Computed values

WC predicts that Li_Sc in scandium orthoaluminate perovskite (1 in 8) (remark: doubtful: the moment doesn't fit the electron count, so bands are partly filled on this k-mesh) has a theoretical maximum gap around the Fermi energy of 4.310 eV and a theoretical E_gap (HOMO-LUMO) of 0.000 eV.

DFT-PBEsol gives N1 Nb1 Ru1 (space group P4/nmm, #129) a second-order elastic constant C33 of 450.1 GPa, a second-order elastic constant C44 of 142.4 GPa, a Poisson's ratio from the Hill-averaged bulk and shear moduli of 0.282, a polycrystalline longitudinal elastic wave velocity v_l of 7.263 km s⁻¹, an aggregate shear-wave velocity V_S of 4.000 km s⁻¹ and a Debye temperature from elastic constants of 583.6 K.

MACE-MPA-0 (machine-learned potential) gives Fe1 Ga1 Ir1 Ti1 (space group F4̄3m, #216) a polycrystalline longitudinal elastic wave velocity v_l of 5.298 km s⁻¹, an aggregate shear-wave velocity V_S of 2.779 km s⁻¹ and a Debye temperature from elastic constants of 387.7 K.

DFT-HSE06 gives a neutral Si vacancy (4-fold site) in RhSi2 (space group Cmce) (48-atom cell) a density of states within about 0.4 eV of the Fermi energy of 0.267 states/eV per atom.

PET-OMAD-S+D3(BJ) (machine-learned potential) gives Al6 As5 P1 (space group R3, #146) a Debye temperature from elastic constants of 374.4 K.

DFT-PBEsol predicts that Ni substituting for Al (site 3 of 6) in MnCu3Al6 (space group P3m1) (1 in 24) has an a-axis lattice constant of 4.067 Å, a unit-cell parameter c of 10.01 Å, an avg. dopant–NN distance (11 neighbors) of 2.623 Å and a volumetric strain based on volume per atom of -0.986 %.

DFT-r2SCAN predicts that a (100) slab of Ge1 Hf4 Ni1 (space group I422, #97) (12.9 Å film) has a surface formation energy of 2.3 J/m2.

DFT (LDA) gives neutral V_Ga in GaI₂ (digallium tetraiodide) (space group C2/m, #12) (24-atom cell) (remark: doubtful) a total spin moment per cell of 0.357 μB and a maximum local spin moment of 0.037 μB.

DFT-PBEsol predicts that Au_Ag (next to 6 Ag, 2 Ba and 4 Zn) in Ag7 Ba1 Zn5 (space group Cm, #8) (1 in 14) has a density of states within about 0.4 eV of the Fermi energy of 0.370 states/eV per atom.

DFT-HSE06 predicts that B substituting for C in Sc8C3Se3O (space group R-3m) (1 in 6) has a density of states within about 0.4 eV of the Fermi energy of 0.261 states/eV per atom.

HSE12s gives Cu1 Ga2 Sc2 (space group P4/mbm, #127) a theoretical electronic band gap of 0.0 eV.

DFT-r2SCAN predicts that Cd substituting for In in In2MnTeO8 (space group Cmmm) (1 in 4) has an a-axis lattice constant of 6.609 Å, a unit-cell parameter b of 6.938 Å, a unit-cell parameter c of 6.180 Å, an avg. dopant–NN distance (6 neighbors) of 2.201 Å and a volumetric strain based on volume per atom of 0.884 %.

r²SCAN+rVV10 gives Hf2 S4 Se2 Sn1 (space group Cm, #8) a theoretical maximum gap around the Fermi energy of 0.947 eV and a theoretical E_gap (HOMO-LUMO) of 0.947 eV.

DFT-r2SCAN predicts that Ti_Sc (10-fold site) in Fe1 Sc3 Si3 (space group C2/m, #12) (1 in 18) has an a-axis lattice constant of 9.829 Å, a unit-cell parameter b of 3.950 Å, a unit-cell parameter c of 12.73 Å, an avg. dopant–NN distance (10 neighbors) of 2.787 Å and a volumetric strain based on volume per atom of -0.854 %.

HSEsol gives the (110) surface of VW3Cr4 (space group P4/mmm) (10.5 Å film) a theoretical electronic band gap of 0.0 eV.

TASK predicts that neutral Oᵢ in Au13 Pt2 (space group P1̄, #2) (30-atom cell) has a density of states within about 0.4 eV of the Fermi energy of 0.301 states/eV per atom.